Computed values

With PBEsol on HSE06 geometries, we obtain for O on N's site next to interstitial O in beta-Si3N4 (P63/m) (charge 0, spin 1/2, on the N site with 3 Si at a mean 1.73 Å, about Cs symmetry) a net spin magnetization summed over all N sites of 0.44 electrons, a net spin magnetization summed over all O sites of 0.55 electrons and a net spin magnetization summed over all Si sites of 0.00 electrons.
With DD-PBE0 on HSE06 geometries, we obtain for a nitrogen–silicon divacancy in sinoite (disilicon dinitride oxide) (charge +1, spin 1, about C1 symmetry) a net spin magnetization summed over all N sites of 1.80 electrons, a net spin magnetization summed over all O sites of 0.14 electrons and a net spin magnetization summed over all Si sites of 0.06 electrons.
With HSE, we obtain for a nitrogen dopant on an oxygen site adjacent to an oxygen monovacancy in zincite (zinc(II) oxide) (charge 0, spin 1/2, about Cs symmetry) (remark: this charge is never the stable one) a net spin magnetization summed over all N sites of 0.07 electrons, a net spin magnetization summed over all O sites of 0.29 electrons and a net spin magnetization summed over all Zn sites of 0.64 electrons.
Calculations on nitrogen at a substitutional site in silicon-I (charge 0, spin 1/2, about C3v symmetry) with r²SCAN on HSE06 geometries yield a net spin magnetization summed over all N sites of 0.07 electrons and a net spin magnetization summed over all Si sites of 0.93 electrons.
With r²SCAN on HSE06 geometries, we obtain for a nitrogen dopant on an oxygen site in monoclinic zirconium oxide (charge +2, spin 1/2, on the O site with 3 Zr at a mean 2.09 Å, about C1 symmetry) a net spin magnetization summed over all N sites of 0.76 electrons, a net spin magnetization summed over all O sites of 0.23 electrons and a net spin magnetization summed over all Zr sites of 0.01 electrons.